DFT results

We ran DFT-r2SCAN on TlSr₂TaO₆ in P2₁/c and found that its computed bandgap energy is 2.80 eV. We ran DFT-r2SCAN on Ni₂IrPd in R-3m and found that its DOS at EF with SOC is 0.78 per eV per atom. We ran r2SCAN+rVV10 on the 119Sn Mössbauer spectrum of tin hexathiohypodiphosphate in C2/m and found that its δ(Sn) relative to CaSnO₃ or SnO₂ is 3.84 mm/s, its quadrupole splitting (QS) at the Sn site is -0.59 mm/s, its Sn-site Vzz is 6.44 ×10²¹ V/m² and its ηQ(Sn) is 0.81. We ran DFT-r2SCAN on BaHgZnF₆ in P312 and found that its effective mass of holes in the a–b plane is 8.4 m_0 and its mh* along c is 34 m_0. When ScNiRh₂ in P4/mmm is calculated with DFT-r2SCAN, the N(EF) is 0.98 per eV per atom. When La₄InSi₃ in Pmm2 is calculated with DFT-r2SCAN, the bulk modulus is 64 GPa. When UAu2 in P6/mmm is calculated with DFT-r2SCAN, the interband part of Im ε(ω) at a photon energy of 0.5 eV is 54, the interband part of Im ε(ω) at a photon energy of 0.75 eV is 60, the interband part of Im ε(ω) at a photon energy of 1 eV is 51, the interband part of Im ε(ω) at a photon energy of 1.25 eV is 40, the interband part of Im ε(ω) at a photon energy of 1.5 eV is 30 and the interband part of Im ε(ω) at a photon energy of 2 eV is 20. When Pd5Cu3 in Cmmm is calculated with DFT-r2SCAN, the CIELAB lightness L* is 84, the color coordinate a* is 1, the b* (CIELAB color) is 4 and the chroma (C*ab) is 4. When LiAc₂RuO₆ in P2₁/c is calculated with DFT-r2SCAN, the O 2p electron count per atom (filled states) is 4.8 and the VBM-referenced center of mass of the occupied O 2p partial DOS is -2.62 eV. When ZrTi₃As₄ in P3m1 is calculated with DFT-r2SCAN, the Zr-site Vzz is -2.57 ×10²¹ V/m², the ηQ(Zr) is 0.00, the abs(CQ) for Zr is 11.0 MHz and the highest nuclear quadrupole resonance frequency of zirconium is 3.29 MHz. When C₁₆H₁₆N₄O in P-1 is calculated with r2SCAN+rVV10, the C 2p electron count per atom (filled states) is 2.7, the VBM-referenced center of mass of the occupied C 2p partial DOS is -5.88 eV, the H 1s electron count per atom (filled states) is 0.7, the VBM-referenced center of mass of the occupied H 1s partial DOS is -6.82 eV, the O 2p electron count per atom (filled states) is 4.7 and the VBM-referenced center of mass of the occupied O 2p partial DOS is -4.08 eV. We ran DFT-r2SCAN on Sr₆InRu₂O₁₂ in C2/m and found that its In-site Vzz is -10.7 ×10²¹ V/m², its ηQ(In) is 0.06, its abs(CQ) for In is 200 MHz, its highest nuclear quadrupole resonance frequency of indium is 33.3 MHz, its Ru-site Vzz is 4.74 ×10²¹ V/m² and its ηQ(Ru) is 0.54.